* Mg2Zn3S4Se (Imm2): PET-MAD-S 1.6 (machine-learned potential) formation enthalpy -1.23 eV per atom
* rubidium calcium magnesium fluoride (Rb<sub>2</sub>CaMgF<sub>6</sub>) (No. 225): DFT (PBEsol) formation enthalpy -3.36 eV per atom
* ordered GaP<sub>0.6</sub>As<sub>0.4</sub> (No. 44): optB88-vdW formation enthalpy -0.38 eV per atom
* Cd<sub>4</sub>Hg<sub>2</sub>Se<sub>4</sub>TeS (No. 8): DFT (r2SCAN) formation enthalpy -0.56 eV per atom
* rubidium niobium selenide (Rb<sub>3</sub>NbSe<sub>4</sub>) (No. 217): PET-OMat-S (machine-learned potential) formation enthalpy -1.10 eV per atom
* Cd2OTe (Pnma): hybrid DFT (HSE06) formation enthalpy -0.66 eV per atom
* ordered Sn<sub>0.625</sub>Ge<sub>0.375</sub> (No. 1): MACE-MPA-0 (machine-learned potential) formation enthalpy 0.09 eV per atom
* Sn3InO (Pm-3m): SevenNet-l3i5 (machine-learned potential) formation enthalpy -0.21 eV per atom
* Al<sub>2</sub>B<sub>2</sub>SbAs<sub>3</sub> (No. 8): DFT (PBEsol) formation enthalpy 0.09 eV per atom
* In5Ga2P5As2 (R3m): r2SCAN+D3(BJ)-ATM formation enthalpy -0.38 eV per atom
* intermetallic Hf<sub>4</sub>W (No. 87): GAM formation enthalpy 0.16 eV per atom
* intermetallic PtNi<sub>2</sub>Al<sub>3</sub> (No. 123): DFT (r2SCAN) formation enthalpy -0.77 eV per atom